First-principles data

We ran r2SCAN + T-matrix and Boltzmann transport on Fe$_{\mathrm{Si}}$ in β-Si$_3$N$_4$ (charge -1, 5 unpaired electrons, no free-carrier scattering, 1e20 defects/cm³, averaged over directions) (remark: this method missed its lab check on dopants that give free carriers; the defect's scattering is probably a little low; leaves out scattering by the defect's spin or reorientation; this method makes the pure crystal's conductivity far too high) and found that its added thermal resistivity at 300 K is 5.7 m K/kW.